DFT results

At the WC level, V2CrSi6 (C222, No. 21) (under biaxial strain of +1% in the (100) plane) shows a density of states within about 0.2 eV of the Fermi level of 0.592 states/eV per atom.

At the r2SCAN+SOC level, Tl3ErV2O8 (P-3m1, No. 164) shows a largest spin moment on one atom of 2.862 μB and a largest orbital moment on one atom, in size of 0.961 μB.

According to DFT (r2SCAN), SrCu2O4 (I41/a) has a calculated smallest direct gap of 0.958 eV.

According to DFT (PBEsol), Ru4Co5 (I4/mmm) has a lowest optical phonon at the zone centre (negative if imaginary) of 158.9 cm⁻¹.

According to PET-OMat-S (machine-learned potential), K2SnHfSe4 (P-1, No. 2) has a transverse speed of sound in a polycrystal of 1.941 km/s and an elastic Debye temperature of 210.8 K.

According to optB88-vdW, Ti3Ag3Au (Amm2, No. 38) (remark: doubtful: it includes the strain energy of another functional's geometry) has a formation energy of -0.1 eV per atom.

According to DFT (PBEsol), BaSnO3 (R-3, No. 148) has a shear modulus (Hill average) of 37.36 GPa, a Young's modulus (Hill average) of 99.75 GPa, an elastic constant C11 of 187.3 GPa, an elastic constant C12 of 103.3 GPa and an elastic constant C13 of 60.43 GPa. Experimentally, BaSnO3 (cubic, Pm-3m) has a shear modulus of 99.9 GPa (ceramic, 298 K, about 95% dense) and a Young's modulus of 244 GPa (ceramic).

At the DFT (r2SCAN) level, Ni3Pb (Pm-3m) shows a volume of 13 Å³ per atom.